Simulation summary

monoclinic CdAuAg₃(010) (P2₁/m, no. 11) by DFT (r2SCAN) => surface energy 0.86 J m⁻²
tetragonal Fe₂RbP₂ (I4/mmm, no. 139) by DFT (r2SCAN) => E_f -0.50 eV atom⁻¹
tetragonal GaNbRh₂(112) (I4/mmm, no. 139) by RPBE => E_ad of H using RPBE -0.40 eV, E_ad of S using RPBE -1.679 eV, difference in energy of adsorption (H minus S) at the GGA-RPBE level 1.28 eV
monoclinic Cu2GeS3 (Cc) by r2SCAN+rVV10 => atomic volume 18.1 Å³ per atom
monoclinic HfCu₂Ba₂S₅ (C2/m, no. 12) by r2SCANh => net spin moment 0.00 μB/atom
Ba2CaMoO6 (Fm-3m) by hybrid DFT (HSE06) => computed band gap 3.46 eV
monoclinic IrTmO₄ (P2/c, no. 13) by DFT (r2SCAN) => area-weighted mean surface energy from the Wulff construction 1.19 J m⁻², dominant facet family's share of the equilibrium crystal shape (ECS) area 37 %, flatness of the Wulff polyhedron 1.18, elongation of the equilibrium crystal shape 1.27, Wulff shape sphericity Ψ 0.92, E_f of a 5 nm nanoparticle -1.973 eV atom⁻¹
rhombohedral InGeTe₂ (R-3m, no. 166) by DFT (r2SCAN) => net spin moment 0.00 μB/atom